First-principles data

crystal & space group & theory & result \\
\hline
Ba2BeP2 & Ibam & r2SCAN+rVV10 & root mean square displacement (RMSD) of P along the crystallographic a axis at 298 K 0.102 Å; u_rms(P) along b at 298 K 0.101 Å; r.m.s. amplitude of thermal vibration of P along the c-axis at T = 298 K 0.091 Å \\
GeZr2 & #189 & r2SCAN meta-GGA & r.m.s. amplitude of thermal vibration of Zr along the c-axis at T = 298 K 0.068 Å; rms displacement of Zr perpendicular to c at 298 K 0.066 Å; r.m.s. amplitude of thermal vibration of Ge along the c-axis at T = 298 K 0.075 Å; rms displacement of Ge perpendicular to c at 298 K 0.072 Å \\
BiPSr2Zn & #11 & r2SCAN+rVV10 & root mean square displacement (RMSD) of Bi along the crystallographic a axis at 298 K 0.117 Å; u_rms(Bi) along b at 298 K 0.096 Å; r.m.s. amplitude of thermal vibration of Bi along the c-axis at T = 298 K 0.123 Å; root mean square displacement (RMSD) of P along the crystallographic a axis at 298 K 0.108 Å; u_rms(P) along b at 298 K 0.100 Å; r.m.s. amplitude of thermal vibration of P along the c-axis at T = 298 K 0.114 Å \\
Cu2ZnSiSe3S & Cm & r2SCAN meta-GGA & root mean square displacement (RMSD) of Cu along the crystallographic a axis at 298 K 0.130 Å; u_rms(Cu) along b at 298 K 0.123 Å; r.m.s. amplitude of thermal vibration of Cu along the c-axis at T = 298 K 0.125 Å; root mean square displacement (RMSD) of Zn along the crystallographic a axis at 298 K 0.115 Å; u_rms(Zn) along b at 298 K 0.109 Å; r.m.s. amplitude of thermal vibration of Zn along the c-axis at T = 298 K 0.116 Å \\
CsIO3 & #31 & r2SCAN meta-GGA & root mean square displacement (RMSD) of O along the crystallographic a axis at 298 K 0.153 Å; u_rms(O) along b at 298 K 0.156 Å; r.m.s. amplitude of thermal vibration of O along the c-axis at T = 298 K 0.153 Å \\
O6RuSbZn & #102 & r2SCAN meta-GGA & r.m.s. amplitude of thermal vibration of Zn along the c-axis at T = 298 K 0.061 Å; rms displacement of Zn perpendicular to c at 298 K 0.080 Å; r.m.s. amplitude of thermal vibration of Ru along the c-axis at T = 298 K 0.048 Å; rms displacement of Ru perpendicular to c at 298 K 0.054 Å; r.m.s. amplitude of thermal vibration of Sb along the c-axis at T = 298 K 0.050 Å; rms displacement of Sb perpendicular to c at 298 K 0.056 Å \\
ZnScInS4 & Imma & r2SCAN meta-GGA & root mean square displacement (RMSD) of In along the crystallographic a axis at 298 K 0.106 Å; u_rms(In) along b at 298 K 0.091 Å; r.m.s. amplitude of thermal vibration of In along the c-axis at T = 298 K 0.107 Å; root mean square displacement (RMSD) of S along the crystallographic a axis at 298 K 0.090 Å; u_rms(S) along b at 298 K 0.090 Å; r.m.s. amplitude of thermal vibration of S along the c-axis at T = 298 K 0.092 Å \\
FSTb & #129 & r2SCAN meta-GGA & r.m.s. amplitude of thermal vibration of Tb along the c-axis at T = 298 K 0.073 Å; rms displacement of Tb perpendicular to c at 298 K 0.066 Å; r.m.s. amplitude of thermal vibration of S along the c-axis at T = 298 K 0.075 Å; rms displacement of S perpendicular to c at 298 K 0.072 Å; r.m.s. amplitude of thermal vibration of F along the c-axis at T = 298 K 0.083 Å; rms displacement of F perpendicular to c at 298 K 0.089 Å \\